Computed values

InGaZnO4 (amorphous, low density, 4.75 g/cm³), O atom (bonded to 1 In, 1 Ga and 1 Zn; 3.95 Å from the defect) at an O vacancy (charge +2; the missing O was bonded to 3 In; nearest metals In at 2.4 Å, In at 2.6 Å, In at 2.9 Å, Zn at 3.1 Å and In at 4.0 Å)
functional: r2SCAN meta-GGA
remark: not checked against measurements; a learned potential made the glass; without the cell's charged background, about 0.2 eV higher per unit of positive charge; with the core hole its sign may differ
O 1s binding energy shift without final-state effects, relative to the O average in the defect-free film: 0.24 eV
change in the atom's initial-state O 1s binding energy on introducing the defect: 0.32 eV